the TaF₅ + CH₃CH₂OH → Ta(CH₃CH₂O)F₄ + HF protolysis transition state in the gas phase (singlet PES) was studied in ωB97X-D3(BJ), where its r_Ta–F (breaking bond) equals 2.24 Å, its order of the breaking tantalum-fluorine bond from Mayer analysis equals 0.38, its r_H–O (breaking bond) equals 1.38 Å, its order of the breaking hydrogen-oxygen bond from Mayer analysis equals 0.28, its bond-forming Ta···O distance equals 2.00 Å and its Mayer bond index for the forming Ta-O bond equals 0.82.

The band of the antisymmetric N-H stretch of NH2 bonded to Si (the lower in wavenumber of 2 such; one mode per cell) at the reacting site before the step N-H* + SiMe3(NMe2) → N-SiMe3* + HNMe2 on amorphous Si₃N₄ surface terminated with 4.3 NH₂ and 4.3 NH groups per nm² (1.2 nm² surface cell) was studied in DFT (PBEsol) (remark: not checked against measurements; one small patch, and a learned potential made the glass; rough, from few k-points), where its total in-plane IR intensity per cell (both components added) equals 12 km/mol.

Within r2SCAN+rVV10//rev-vdW-DF2, the dissociation of adsorbed Al(CH₃)₂Cl into adsorbed Al(CH₃)₂ and Cl on CH₃-precovered Al/Ni-terminated NiAl(110) (7.5 CH₃/nm²) (supercell area of 0.94 nm²) (remark: this method puts whole depositions too far uphill; an adsorbed state may be short-lived; the layer rearranges into a higher form than its reference, and a lower one may exist; the layer has a lower arrangement that the search missed) is found to have an energy change of the surface reaction, each species adsorbed on its own of -0.04 eV.

V_Ge near the GeO₂/Ge(001) interface (2.1 Å on the Ge side of interface 1, site bonded to 4 Ge atoms) was studied in HSE06 hybrid DFT (remark: one site in one model), where its integrated spin density in charge state -3 equals 1 μB, its minimum Ge–Ge distance across the vacancy (q = -3) equals 3.13 Å and its largest atomic Hirshfeld spin population, on Ge, charge state -3 equals 0.19 μB.

The Ti-H pair (Ti on Al's site and interstitial H) in RuAl [Pm-3m] (CsCl type structure, 108-site supercell, 1.90 Å apart, sharing 2 host neighbours, H beside 2 Ru and 1 Al) was studied in RPBE on rescaled r2SCAN geometries (remark: not checked against measurements), where its binding energy Eb (positive values indicate an attractive interaction) equals 0.143 eV.

Within harmonic transition-state theory on r2SCAN+rVV10//rev-vdW-DF2, the reaction Ti(N(CH3)2)3(Cp)* + H* → Ti(N(CH3)2)2(Cp)* + HN(CH3)2* on Si/Ti-terminated C54-TiSi2(131) (axes a < b < c) (remark: the same calculation in rev-vdW-DF2 missed its lab check on barriers; an adsorbate's ring lies on the surface, and has nearly left its metal; only an estimate, as no saddle converged) is found to have a lg(kf/s⁻¹) at 200 °C, site-normalised, unit coverages of 2.5, a lg(kf/s⁻¹) at 300 °C, site-normalised, unit coverages of 4.3 and a lg(kf/s⁻¹) at 400 °C, site-normalised, unit coverages of 5.5.

Within r2SCAN ΔSCF on HSE06 geometries, a Si atom (bonded to 1 H at 1.60 Å, 1 O at 1.61 Å and 2 Si at 2.29 to 2.33 Å; bonded to the added H; 1.2 Å into the Si from the interface) at interstitial H (charge +1; 1.7 Å into the Si from the interface) in a stack of SiO₂ layer on the (110) surface of silicon (remark: atoms' shifts narrowly missed their lab check; one small model of the interface; a final state kept from drawing electrons into an empty level; the frozen core made Si's shifts 12% too large in test molecules) is found to have a ΔEB(Si 2p) relative to the same atom in the defect-free system of 1.33 eV.

A complex of a substitutional carbon impurity at the oxygen site and a substitutional strontium impurity at the zirconium site in monoclinic ZrO₂ [No. 14] (charge state -2, at the O site coordinated by 4 Zr at 2.15–2.27 Å) was studied in r2SCAN meta-GGA (remark: such values missed their lab check, which had only other elements), where its initial-state Zr 3d core-level binding energy shift relative to the pristine crystal for an atom 2.5 Å from the defect center equals -1.26 eV, its initial-state Zr 3d core-level binding energy shift relative to the pristine crystal for an atom 2.6 Å from the defect center equals -1.15 eV and its initial-state Zr 3d core-level binding energy shift relative to the pristine crystal for an atom 2.9 Å from the defect center equals -0.51 eV.